First-principles data

Crystal & Symmetry & Functional & m$_{h}$* (ab plane) [m₀] & c-axis hole effective mass [m₀] \\
\hline
Cs$_{2}$TaSeBr$_{5}$ & I4mm & r2SCAN+rVV10 & 2.5 & 0.96 \\